CuCl adsorbed on Al/Cu-terminated θ-CuAl2(101) | detailed balance with unit sticking on rev-vdW-DF2 (remark: this method missed its lab check on binding energies) | log10 of the thermal desorption rate constant k_des in s⁻¹ at 200 °C -20.5 | log10 of the thermal desorption rate constant k_des in s⁻¹ at 300 °C -14.2 | log10 of the thermal desorption rate constant k_des in s⁻¹ at 400 °C -9.8
CH3OH–MoSi2(110) adsorption system (tetragonal substrate, molybdenum/silicon surface termination) | detailed balance with unit sticking on rev-vdW-DF2 (remark: this method missed its lab check on binding energies) | log10 of the thermal desorption rate constant k_des in s⁻¹ at 200 °C 7.6 | log10 of the thermal desorption rate constant k_des in s⁻¹ at 300 °C 9.0 | log10 of the thermal desorption rate constant k_des in s⁻¹ at 400 °C 10.0
Al(hfac)(CH3)2 adsorbed on Rh(100), hfac: hexafluoroacetylacetonate | detailed balance with unit sticking on rev-vdW-DF2 (remark: this method missed its lab check on binding energies) | log10 of the thermal desorption rate constant k_des in s⁻¹ at 200 °C -8.3 | log10 of the thermal desorption rate constant k_des in s⁻¹ at 300 °C -3.2 | log10 of the thermal desorption rate constant k_des in s⁻¹ at 400 °C 0.4
H2O adsorbed on Al/Cu-terminated η2-CuAl(001) (axes b < c < a) | detailed balance with unit sticking on r2SCAN+rVV10//rev-vdW-DF2 (remark: the same calculation in rev-vdW-DF2 missed its lab check on binding energies) | log10 of the thermal desorption rate constant k_des in s⁻¹ at 200 °C 6.8 | log10 of the thermal desorption rate constant k_des in s⁻¹ at 300 °C 8.3 | log10 of the thermal desorption rate constant k_des in s⁻¹ at 400 °C 9.3
Al(CH3)2Cl on the Al/Ru-terminated (110) surface of RuAl | detailed balance with unit sticking on r2SCAN+rVV10//rev-vdW-DF2 (remark: the same calculation in rev-vdW-DF2 missed its lab check on binding energies; some starts fell apart, so it may be short-lived; the slab's lower magnetic state isn't used) | log10 of the thermal desorption rate constant k_des in s⁻¹ at 200 °C -5.3 | log10 of the thermal desorption rate constant k_des in s⁻¹ at 300 °C -1.3 | log10 of the thermal desorption rate constant k_des in s⁻¹ at 400 °C 1.5
CHCNH2 on the Co/Si-terminated (110) surface of CoSi2 | detailed balance with unit sticking on rev-vdW-DF2 (remark: this method missed its lab check on binding energies) | log10 of the thermal desorption rate constant k_des in s⁻¹ at 200 °C -11.7 | log10 of the thermal desorption rate constant k_des in s⁻¹ at 300 °C -6.5 | log10 of the thermal desorption rate constant k_des in s⁻¹ at 400 °C -2.8
AlCl2F adsorbed on Al-terminated D023-ZrAl3(110) | detailed balance with unit sticking on r2SCAN+rVV10//rev-vdW-DF2 (remark: the same calculation in rev-vdW-DF2 missed its lab check on binding energies) | log10 of the thermal desorption rate constant k_des in s⁻¹ at 200 °C -8.5 | log10 of the thermal desorption rate constant k_des in s⁻¹ at 300 °C -4.0 | log10 of the thermal desorption rate constant k_des in s⁻¹ at 400 °C -1.0
AlH3(N(CH3)3)(ads) on Pt(111) | detailed balance with unit sticking on optB88-vdW//rev-vdW-DF2 (remark: the same calculation in rev-vdW-DF2 missed its lab check on binding energies) | log10 of the thermal desorption rate constant k_des in s⁻¹ at 200 °C 9.4 | log10 of the thermal desorption rate constant k_des in s⁻¹ at 300 °C 10.4 | log10 of the thermal desorption rate constant k_des in s⁻¹ at 400 °C 11.1
SiF3I on Si-terminated ZrSi2(021) (cell axes c < a < b) | detailed balance with unit sticking on rev-vdW-DF2 (remark: this method missed its lab check on binding energies) | log10 of the thermal desorption rate constant k_des in s⁻¹ at 200 °C 12.3 | log10 of the thermal desorption rate constant k_des in s⁻¹ at 300 °C 12.9 | log10 of the thermal desorption rate constant k_des in s⁻¹ at 400 °C 13.2
MoO2(acac)2 adsorbed on Mo(321), acac: acetylacetonate | detailed balance with unit sticking on rev-vdW-DF2 (remark: this method missed its lab check on binding energies; some starts fell apart, so it may be short-lived) | log10 of the thermal desorption rate constant k_des in s⁻¹ at 200 °C -55.4 | log10 of the thermal desorption rate constant k_des in s⁻¹ at 300 °C -41.9 | log10 of the thermal desorption rate constant k_des in s⁻¹ at 400 °C -32.5
Si(CH3)3(OH) adsorbed on W(110) | detailed balance with unit sticking on optB88-vdW//rev-vdW-DF2 (remark: the same calculation in rev-vdW-DF2 missed its lab check on binding energies) | log10 of the thermal desorption rate constant k_des in s⁻¹ at 200 °C 5.5 | log10 of the thermal desorption rate constant k_des in s⁻¹ at 300 °C 7.4 | log10 of the thermal desorption rate constant k_des in s⁻¹ at 400 °C 8.7
AlH2Cp adsorbed on Al-terminated NiAl(100) | detailed balance with unit sticking on optB88-vdW//rev-vdW-DF2 (remark: the same calculation in rev-vdW-DF2 missed its lab check on binding energies; an adsorbate's ring lies on the surface, and has nearly left its metal) | log10 of the thermal desorption rate constant k_des in s⁻¹ at 200 °C -16.7 | log10 of the thermal desorption rate constant k_des in s⁻¹ at 300 °C -10.3 | log10 of the thermal desorption rate constant k_des in s⁻¹ at 400 °C -5.8
AlH2(EtCp) adsorbed on Al-terminated Ni2Al3(10-11) | detailed balance with unit sticking on optB88-vdW//rev-vdW-DF2 (remark: the same calculation in rev-vdW-DF2 missed its lab check on binding energies; an adsorbate's ring lies on the surface, and has nearly left its metal) | log10 of the thermal desorption rate constant k_des in s⁻¹ at 200 °C -5.7 | log10 of the thermal desorption rate constant k_des in s⁻¹ at 300 °C -1.1 | log10 of the thermal desorption rate constant k_des in s⁻¹ at 400 °C 2.1
Ir(C2H4)2Cp adsorbed on Ir(211) | detailed balance with unit sticking on RPBE//rev-vdW-DF2 (remark: the same calculation in rev-vdW-DF2 missed its lab check on binding energies; an adsorbate's ring lies on the surface, and has nearly left its metal; some starts fell apart, so it may be short-lived) | log10 of the thermal desorption rate constant k_des in s⁻¹ at 200 °C -7.2 | log10 of the thermal desorption rate constant k_des in s⁻¹ at 300 °C -2.7 | log10 of the thermal desorption rate constant k_des in s⁻¹ at 400 °C 0.4
SiH3N(CH3)2 on the Si/Ti-terminated (0001) surface of Ti5Si3 | detailed balance with unit sticking on rev-vdW-DF2 (remark: this method missed its lab check on binding energies; the program warned about an electronic state) | log10 of the thermal desorption rate constant k_des in s⁻¹ at 200 °C -12.8 | log10 of the thermal desorption rate constant k_des in s⁻¹ at 300 °C -7.3 | log10 of the thermal desorption rate constant k_des in s⁻¹ at 400 °C -3.4